1. monoclinic InGaZnO4 (indium gallium zinc oxide) (P2/m), Li-W pair (Li_Zn–W_In), cation-ordered phase, lowest-total-energy configuration at each defect charge: DD-r2SCAN (remark: its two charges lie on unlike sites or axes; not checked against measurements) charge-state transition level (+2/+1) referenced to the VBM 2.65 eV, pressure derivative of the (+2/+1) level position above the valence-band maximum -39 meV/GPa, pressure coefficient of the (+2/+1) transition level relative to the conduction band, as depth below the CBM 62 meV/GPa
2. a-SiO2 terminated by OH at an areal density of 4.1 nm⁻², band of the antisymmetric N-C stretch of CH3 bonded to N (mixed with the rock of CH3 bonded to N; one mode per cell) at the reacting site before the step O-H* + O-Hf(C5H5)(NMe2)2* → (O)2Hf(C5H5)(NMe2)* + HNMe2 (earlier: HfCp(NMe2)3 binds at O-H and loses NMe2 as HNMe2), 1.5 nm² per periodic cell: GGA-PBEsol (remark: not checked against measurements; one small patch, and a learned potential made the glass; rough, from few k-points) absolute IR intensity A per cell (E ∥ surface, both directions summed) 19 km/mol